Computed values

crystal; case; functional; remark; log10(net TOF / s⁻¹) at 150 °C, without competing reactions; log10(net TOF / s⁻¹) at 250 °C, without competing reactions; log10(net TOF / s⁻¹) at 350 °C, without competing reactions; log10(net TOF / s⁻¹) at 450 °C, without competing reactions
amorphous HfO2 surface with 6.7 F atoms per nm²; reaction Ru(tmm)(CO)3 → Ru(tmm)(CO)2* + CO (Ru(tmm)(CO)3 = tricarbonyl(trimethylenemethane)ruthenium), surface cell area 1.19 nm², p = 10 Pa; transition-state theory on ωB97M-V//r²SCAN+rVV10; "r2SCAN+rVV10 missed its lab check on sticking probabilities; one patch of a glass that a learned potential made; the slab has a lower form"; -10.7; -8.9; -7.6; -6.6